First-principles data

Compound, Case, Method, Remark, Result
gaseous ZnEt(OSiH3)⁻, "doublet, anion of: ethyl(siloxo)zinc", ωB97X-D3(BJ), -, zero-point energy 2.498 eV
amorphous ZrO2 between TiN(001) electrodes with 5.2 more O per nm², model's only Zr atom bonded to five O in the amorphous ZrO2 in a stack, PBEsol on r2SCAN geometries, atoms' shifts narrowly missed their lab check; one small model of the interface; the shift's zero is unsure by a few tenths of an eV, initial-state Zr 3d binding-energy shift (relative to the mean line 3 to 5.5 Å from the metal in the amorphous ZrO2) 0.05 eV
"TiCl4 on F-terminated monoclinic HfO2(-111), 18.3 F per nm²", molecularly adsorbed at 0.76 per nm², rev-vdW-DF2//r2SCAN+rVV10, "not checked against measurements; partly dissociated, with a bond stretched by over 18%; the surface is metastable, as it has a lower form; a bond of the surface opens", "adsorption energy, negative when adsorption is favourable -0.67 eV"
dissociation of HfF2Cl into HfF2 and Cl in the gas phase, -, B2GP-PLYP-D3(BJ)//ωB97X-D3(BJ), not checked against measurements; the spin-orbit correction may lower a closed shell slightly too much, bond dissociation energy at 0 K 5.10 eV